Crystal, Case, Functional, Remark, Result
α-cristobalite SiO2(101) with 4.9 single silanols per nm², "reaction Zn-O-H* + InMe3 → Zn-O-InMe2* + CH4 (next cycle's ligand exchange; following O-H* + ZnMe2 → O-ZnMe* + CH4 and then O-ZnMe* + H2O → O-Zn(OH)* + CH4; the grafted Zn is bonded to one O and one OH of the surface), 1.63 nm² cell", HSE06-D3(BJ)//r2SCAN+rVV10, r2SCAN+rVV10 missed its lab check on barriers; a lower path may exist, activation barrier (from the adsorbed state) 0.99 eV; transition-state energy (relative to the separated reactants) -0.10 eV
otherwise hydrogen-terminated Si(001)-2×1 surface, "reaction GeH3SiH3(g) → GeH3* + SiH3* (dissociative adsorption) at the two atoms of one dimer (bare Si and bare Si), slab area 2.36 nm² per cell", HSE06-D3(BJ)//r2SCAN+rVV10 with a ωB97M-V cluster correction, r2SCAN+rVV10 missed its lab check on barriers; a lower path may exist, activation barrier (from the adsorbed state) 1.14 eV; transition-state energy (relative to the separated reactants) 0.52 eV; reverse barrier 3.32 eV; overall barrier (largest rise from any state to a later one) 1.14 eV